LDA gives wurtzite AlN with Si on 6.25% of the cation sites and compensating vacancies on 2.08% of the cation sites ((0001) film at -3% biaxial strain, one quasi-random Al44Si3N48 cell) (remark: not checked against measurements) a stiffened longitudinal acoustic velocity along c of 11.56 km s⁻¹.

r2SCAN+rVV10 gives wurtzite AlN co-doped with Mg (12.5% of cation sites) and W (4.17% of cation sites) (relaxed lattice parameters and positions (zero stress), one Al40Mg6W2N48 SQS, no configurational averaging) a stiffened longitudinal acoustic velocity along c of 9.51 km s⁻¹.

r2SCAN+rVV10 predicts that wurtzite ZnO doped with 50% Mg on the cation sites, with the dopants aligned in continuous columns along the c axis (fully relaxed Zn24Mg24O48 supercell) (remark: not checked against measurements) has a stiffened longitudinal acoustic velocity along c of 7.10 km s⁻¹.

HSE06 gives wurtzite-type ZnO with calcium substituted on 33.3% of the cation sites (relaxed lattice parameters and positions (zero stress), one Zn32Ca16O48 SQS, no configurational averaging) (remark: not checked against measurements) a stiffened longitudinal acoustic velocity along c of 5.86 km s⁻¹.

PBEsol gives cation-deficient wurtzite Zn0.67Mg0.33O with 4.17% of cation sites vacant to compensate Zr on 4.17% of cation sites (relaxed lattice parameters and positions (zero stress), one Zn28Mg16Zr2O48 SQS, no configurational averaging) (remark: not checked against measurements) a stiffened longitudinal acoustic velocity along c of 5.66 km s⁻¹.

LDA predicts that wurtzite ZnO with Cd on 25% of the cation sites ((0001) film at +3% biaxial strain, one quasi-random Zn36Cd12O48 cell) (remark: not checked against measurements; the gap is narrow, which makes responses unsure) has a stiffened longitudinal acoustic velocity along c of 5.35 km s⁻¹.

LDA predicts that cation-deficient wurtzite GaN with 6.25% of cation sites vacant to compensate Hf on 18.8% of cation sites (relaxed lattice parameters and positions (zero stress), one Ga36Hf9N48 SQS, no configurational averaging) (remark: not checked against measurements) has a stiffened longitudinal acoustic velocity along c of 5.54 km s⁻¹.

LDA predicts that wurtzite GaN co-doped with Sr (12.5% of cation sites) and Ge (12.5% of cation sites) (relaxed lattice parameters and positions (zero stress), one Ga36Sr6Ge6N48 SQS, no configurational averaging) (remark: not checked against measurements) has a stiffened longitudinal acoustic velocity along c of 7.16 km s⁻¹.

LDA predicts that wurtzite-type AlN with gadolinium substituted on 33.3% of the cation sites (film orientation (0001), -1% biaxial strain, Al32Gd16N48 simulation cell, one quasi-random structure) (remark: not checked against measurements) has a stiffened longitudinal acoustic velocity along c of 6.87 km s⁻¹.

LDA gives wurtzite AlN with B on 16.7% of the cation sites, with the dopants confined to every second basal plane (stress-free, Al40B8N48 cell) a stiffened longitudinal acoustic velocity along c of 11.40 km s⁻¹.

r2SCAN gives wurtzite-type AlN with antimony substituted on 33.3% of the cation sites (relaxed lattice parameters and positions (zero stress), one Al32Sb16N48 SQS, no configurational averaging) (remark: the gap is narrow, which makes responses unsure) a stiffened longitudinal acoustic velocity along c of 7.33 km s⁻¹.

HSE06 predicts that cation-deficient wurtzite Al0.67Sc0.33N with 6.25% of cation sites vacant to compensate Si on 18.8% of cation sites (relaxed lattice parameters and positions (zero stress), one Al20Sc16Si9N48 SQS, no configurational averaging) has a stiffened longitudinal acoustic velocity along c of 8.49 km s⁻¹.

PBEsol gives wurtzite GaN co-doped with Zn (16.7% of cation sites) and Ti (16.7% of cation sites) (film orientation (0001), 0% biaxial strain, Ga32Zn8Ti8N48 simulation cell, one quasi-random structure) (remark: not checked against measurements) a stiffened longitudinal acoustic velocity along c of 7.39 km s⁻¹.

r2SCAN predicts that wurtzite GaN with In on 33.3% of the cation sites ((0001) film at -3% biaxial strain, one quasi-random Ga32In16N48 cell) (remark: not checked against measurements) has a stiffened longitudinal acoustic velocity along c of 7.57 km s⁻¹.

LDA gives wurtzite AlN co-doped with Ca (8.33% of cation sites) and Ti (8.33% of cation sites) (film orientation (0001), -1% biaxial strain, Al40Ca4Ti4N48 simulation cell, one quasi-random structure) (remark: not checked against measurements) a stiffened longitudinal acoustic velocity along c of 9.89 km s⁻¹.

r2SCAN gives wurtzite-type Al0.75Sc0.25N with lanthanum substituted on 16.7% of the cation sites (film orientation (0001), +3% biaxial strain, Al28Sc12La8N48 simulation cell, one quasi-random structure) (remark: not checked against measurements) a stiffened longitudinal acoustic velocity along c of 7.34 km s⁻¹.

r2SCAN predicts that wurtzite AlN co-doped with Sr (8.33% of cation sites) and Ge (8.33% of cation sites) (relaxed lattice parameters and positions (zero stress), one Al40Sr4Ge4N48 SQS, no configurational averaging) has a stiffened longitudinal acoustic velocity along c of 9.65 km s⁻¹.

HSE06 predicts that wurtzite Al0.67Sc0.33N with oxygen substituted on 6.25% of anion sites and a compensating cation-vacancy concentration of 2.08% of cation sites (relaxed lattice parameters and positions (zero stress), one Al31Sc16N45O3 SQS, no configurational averaging) has a stiffened longitudinal acoustic velocity along c of 8.73 km s⁻¹.

r2SCAN+rVV10 gives wurtzite-type Al0.67Sc0.33N with lanthanum substituted on 16.7% of the cation sites (film orientation (0001), +2% biaxial strain, Al24Sc16La8N48 simulation cell, one quasi-random structure) (remark: not checked against measurements) a stiffened longitudinal acoustic velocity along c of 7.26 km s⁻¹.

r2SCAN predicts that wurtzite Al0.75Sc0.25N co-doped with Zn (2.08% of cation sites) and Hf (2.08% of cation sites) (relaxed lattice parameters and positions (zero stress), one Al34Sc12HfZnN48 SQS, no configurational averaging) has a stiffened longitudinal acoustic velocity along c of 8.98 km s⁻¹.

r2SCAN+rVV10 gives wurtzite Al0.67Sc0.33N with Ti on 12.5% of the cation sites and compensating vacancies on 4.17% of the cation sites (stress-free, one quasi-random Al24Sc16Ti6N48 cell) a stiffened longitudinal acoustic velocity along c of 7.83 km s⁻¹.

PBEsol predicts that wurtzite AlN co-doped with Mg (16.7% of cation sites) and Zr (16.7% of cation sites) (film orientation (0001), +2% biaxial strain, Al32Mg8Zr8N48 simulation cell, one quasi-random structure) (remark: not checked against measurements) has a stiffened longitudinal acoustic velocity along c of 8.05 km s⁻¹.

r2SCAN+rVV10 gives wz-GaN ((0001) thin film under -2% biaxial strain) (remark: not checked against measurements) a stiffened longitudinal acoustic velocity along c of 8.45 km s⁻¹.

LDA gives wurtzite-type GaN with yttrium substituted on 33.3% of the cation sites (film orientation (0001), -2% biaxial strain, Ga32Y16N48 simulation cell, one quasi-random structure) (remark: not checked against measurements) a stiffened longitudinal acoustic velocity along c of 6.66 km s⁻¹.